An O atom (bonded to 1 Ga and 3 Zn; to 1 In, 1 Ga and 2 Zn without the defect; 1.94 Å from the defect) at an O vacancy with two H 3.6 and 3.9 Å away (charge +2; as one H on metal and a hydroxyl; the missing O was bonded to 1 In and 3 Zn; the metals nearest to the vacant site are Zn at 1.7 Å, Zn at 2.2 Å, Zn at 2.2 Å, In at 2.5 Å and Zn at 3.0 Å) in amorphous In-Ga-Zn-O (In:Ga:Zn = 2:1:3) was studied in HSE06 on r2SCAN geometries (remark: such values missed their lab check; a learned potential made the glass), where its ¹⁷O quadrupolar coupling constant C_Q equals 2.18 MHz.
Within r2SCAN ΔSCF, C_O-Ga_Hf in HfZrO4 (HZO) [Pc] (polar orthorhombic phase, Hf and Zr in alternate (001) planes, charge -3, on the O site with 2 Hf at 2.12 to 2.24 Å and 2 Zr at 2.15 to 2.26 Å, atom: Ga with 1 C at 1.94 Å and 4 O at 1.94 to 2.44 Å, part of the defect) (remark: such values missed their lab check, which had only other elements) is found to have a Ga 2p core-level binding energy shift relative to substitutional Ga on the Hf site in charge state -1 of -1.05 eV, an initial-state term of ΔEB(Ga 2p) (reference: Ga on the Hf site, defect charge -1) of -0.69 eV and a final-state component of the Ga 2p CLS (vs. Ga_Hf with q = -1) of -0.36 eV.
Zr at the Σ13 (431)[-111] symmetric tilt grain boundary in fcc Cu (one solute atom per 0.98 nm²) was studied in GGA-PBEsol (remark: the same calculation in r2SCAN missed its lab check), where its minimum segregation energy over all sites, relative to a substitutional site in bulk Cu (negative if bound) equals -1.39 eV.
Within RPBE//rev-vdW-DF2, cyclo[C(C)CHCHCHCH]* → CHCHCHCHCC* on Rh(100) (remark: not checked against measurements) is found to have a reaction energy with each species adsorbed separately of 0.13 eV.
gaseous CoCp(thf) (name: (cyclopentadienyl)(tetrahydrofuran)cobalt) was studied in G0W0@ωB97X-D3(BJ)//ωB97X-D3(BJ) (remark: not checked against measurements), where its binding energy of the occupied level numbered 31 from the HOMO, degenerate sets counted once equals 32.8 eV.
Within r2SCAN meta-GGA, Ag substituting for Al at the Σ3 (111)[1-10] symmetric tilt grain boundary in CsCl-type RuAl (one solute atom per 0.62 nm²) (remark: not checked against measurements) is found to have a solute binding energy at the most stable site relative to a substitutional site in bulk RuAl, negative if bound of -1.33 eV.
Within r2SCAN meta-GGA, a Zn atom (with a share of the trapped electrons; neighbours O at 2.07, 2.12 and 2.15 Å; nearest metal Ga at 2.34 Å; 3.4 Å from the defect) at interstitial H (charge -1; as a hydroxyl; nearest metals Ga at 2.3 Å, Zn at 2.5 Å, Ga at 2.5 Å, Ga at 2.8 Å and Zn at 3.0 Å) in amorphous In-Ga-Zn-O (In:Ga:Zn = 1:1:2) (remark: a learned potential made the glass; metals trap two of the electrons, and in HSE06 such forms are almost never as stable as charge +1; includes a lasting rearrangement of the glass) is found to have an excess s-electron population in the atomic sphere over that of the same atom in the absence of the defect of 0.11.
Fe_Al in rhombohedral perovskite LAO (lowest formation energy configuration for each q) was studied in DD-r2SCAN (remark: not checked against measurements), where its (−1/0) charge transition level above the VBM equals 4.37 eV.
A Zn atom (bonded to 5 O; 2.93 Å from the defect) at interstitial H (charge +1; as a hydroxyl; nearest metals Zn at 2.4 Å, In at 2.5 Å, In at 2.6 Å, In at 2.7 Å and Zn at 2.8 Å) in indium zinc oxide (amorphous, 2 In per 1 Zn) was studied in LAK on r2SCAN geometries (remark: such values missed their lab check; a learned potential made the glass), where its C_Q(⁶⁷Zn) equals -10.9 MHz.
Within r2SCAN+rVV10, the reaction Ge-Ge + HCl → Ge-Cl + H-Ge of one molecule with one Ge-Ge bond in a-GeSe (reacting bond 2.58 Å long, chosen for a low transition-state energy, attacked atom Ge bonded to 3 Se and 1 Ge, leaving atom Ge bonded to 1 Se and 2 Ge, angles 93° and 97° to the bond) (remark: a learned potential made the glass) is found to have a ZPE correction to the energy of the unreacted molecule next to the bond (relative to the free gas and bare glass) of 0.02 eV.
N(CH3)2 adsorbed on Co/Si-terminated CoSi(100) precovered with 12.8 Si per nm² (1.17 nm² cell) was studied in optB88-vdW//rev-vdW-DF2 (remark: the same calculation in rev-vdW-DF2 missed its lab check on clean surfaces), where its formation energy taking CH4(g), NH3(g) and H2(g) as reference states equals 0.77 eV and its adsorption energy relative to that on the clean surface (positive = destabilized) equals 0.08 eV.
Within GGA-PBEsol, manganese substituted for silicon at the coincidence interface between silicon-terminated CoSi2(111) and tantalum-terminated WC-structured TaN(0001) (one solute per 0.86 nm² of interface, lattice-matched at 7:12 surface cells with a 10.9° twist, mismatch strain of -2.2% and -2.2% taken up by TaN) (remark: the same calculation in r2SCAN missed its lab check; an idealized interface, with no sites tried inside the TaN; the conductor would break within itself first) is found to have a Rice-Wang change in work of separation per solute atom, solute on the CoSi2 fracture surface (negative if embrittling) of -0.74 eV.